Relaxed structures from a DFT study of the reaction SiH2I2* → SiH2I* + I* on Si-terminated C54-TiSi2(111) precovered with 4.4 CH3CH(CH3)O per nm²

They can include metastable forms and reference structures, such as a clean host or a free molecule. Learned potentials proposed many of the starting structures, and made any amorphous part.

A slab (C18H42O6Si48Ti24), relaxed in rev-vdW-DF2 with the first 30 atoms held:
138
Lattice="11.8869 0 0 -3.2621 11.4608 0 0 0 27.5" pbc="T T F"
Si 0.07 2.651 6
Si 6.014 2.651 6
Si 2.945 6.471 6
Si 8.889 6.471 6
Si -0.123 10.292 6
Si 5.82 10.292 6
Si 3.042 1.896 6.934
Si 8.986 1.896 6.934
Si -0.026 5.716 6.934
Si 5.917 5.716 6.934
Si 2.849 9.536 6.934
Si 8.792 9.536 6.934
Ti 5.072 0.384 7.256
Ti 11.016 0.384 7.256
Ti 2.004 4.204 7.256
Ti 7.947 4.204 7.256
Ti -1.065 8.024 7.256
Ti 4.879 8.024 7.256
Ti -0.968 3.448 8.19
Ti 4.975 3.448 8.19
Ti 1.907 7.269 8.19
Ti 7.85 7.269 8.19
Ti -1.162 11.089 8.19
Ti 4.782 11.089 8.19
Si 1.062 1.936 8.512
Si 7.005 1.936 8.512
Si 3.937 5.757 8.512
Si 9.88 5.757 8.512
Si 0.868 9.577 8.512
Si 6.812 9.577 8.512
Si 3.99 1.187 9.448
Si -2.124 8.848 9.444
Si 9.929 1.205 9.457
Si 0.932 5.023 9.451
Si 6.857 5.018 9.453
Si 3.848 8.853 9.455
Si 2.933 3.449 9.712
Si 8.866 3.458 9.699
Si -0.151 7.27 9.708
Si 5.814 7.272 9.724
Si 2.723 11.078 9.749
Si 8.676 11.08 9.728
Si -0.048 2.704 10.512
Si 2.842 6.483 10.516
Si 5.85 2.686 10.559
Si 8.761 6.511 10.6
Si -0.196 10.328 10.717
Si 5.731 10.393 10.677
Ti 1.964 1.184 11.061
Ti 7.877 1.23 11.126
Ti -1.074 4.991 11.104
Ti 4.885 4.991 11.143
Ti 1.844 8.767 11.055
Ti 7.743 8.819 11.052
Ti 1.896 4.244 11.88
Ti 7.821 4.211 11.862
Ti -1.22 8.024 11.882
Ti 4.855 8.085 11.911
Ti 4.931 0.347 11.987
Ti 10.908 0.373 11.966
Si 9.822 2.734 12.145
Si 3.891 2.7 12.22
Si 0.758 6.526 12.229
Si -2.185 10.339 12.2
Si 3.796 10.362 12.202
Si 6.891 6.529 12.275
Si 0.288 2.543 12.844
Si 3.094 6.486 12.861
Si 6.136 2.661 13.109
Si 9.24 6.207 13.178
Si 6.299 9.542 13.465
Si 0.114 9.25 13.565
O 0.879 10.8 13.721
O 6.743 11.204 13.723
H 4.806 5.121 14.522
H 10.006 1.586 14.577
H 9.329 3.718 14.634
H 4.824 0.965 14.697
O 6.167 2.85 14.804
O 9.527 5.777 14.785
H 7.777 0.602 14.917
C 4.37 0.021 15.023
C 9.93 0.556 14.963
H 2.399 0.907 15.012
H -0.123 4.397 15.031
H 6.243 7.049 15.006
O 6.688 9.071 15.011
H -0.329 6.845 15.148
O 0.487 8.754 15.09
H 4.123 2.783 15.2
H 0.174 0.416 15.278
H 2.816 10.173 15.269
C 9.615 4.475 15.394
H 4.142 8.315 15.475
C 8.586 0.395 15.631
C 5.037 3.257 15.612
C 4.846 4.759 15.559
H 2.129 6.734 15.582
C 3.034 0.307 15.681
C 6.26 7.896 15.719
C 11.131 0.268 15.845
C -0.84 4.221 15.848
C 0.147 7.57 15.829
H -0.75 10.835 15.937
C 2.131 10.76 15.895
H 3.903 5.035 16.057
H 5.673 5.264 16.074
H 5.198 10.852 16.051
H -0.725 3.18 16.187
H 7.623 4.566 16.213
H 7.843 10.7 16.224
C 4.863 8.116 16.282
H 5.997 0.041 16.433
H 8.501 1.131 16.446
C 1.435 6.992 16.396
H 8.259 7.396 16.37
H -1.728 8.442 16.459
H 3.191 0.873 16.612
C 8.646 4.39 16.559
H 1.662 10.087 16.62
H 11.131 0.966 16.697
H -0.588 4.879 16.692
H 4.525 7.228 16.833
C 7.282 7.628 16.809
C -0.845 7.968 16.91
H 8.687 3.388 17.013
H 1.231 6.081 16.977
H 4.862 8.968 16.981
H 5.396 1.723 17.134
C 5.252 2.805 17.051
H 1.928 7.722 17.056
H 8.905 5.133 17.33
H 6.969 6.775 17.43
H 6.135 3.303 17.477
H -1.182 7.087 17.477
H 7.373 8.511 17.462
H -0.382 8.679 17.614
H 4.377 3.083 17.659
